## MgSiO3 (R32)
WC results
average electron effective mass: 0.38 mₑ

## Ag2NaLiSe2 (P-3m1)
MS-PBEl results
average electron effective mass: 0.07 mₑ

## Li12SbAs3 (Pm-3m)
DFT (LDA) results
average electron effective mass: 0.35 mₑ

## CuAuAl2S4 (I-4)
PBEsol+U results
average electron effective mass: 0.19 mₑ